DFT results

When AlGaBa2Te5 (#36) is calculated with HSE, the calculated bandgap energy is 1.19 eV.

When C20H14O2 (#2) is calculated with r2SCAN+rVV10, the calculated bandgap energy is 2.69 eV.

When BaFeO4 (barium ferrate(VI)) (#62) is calculated with r2SCAN+U, the calculated bandgap energy is 1.92 eV.

We ran HSE on CdMg4Se5 (#156) and found that its calculated bandgap energy is 2.62 eV.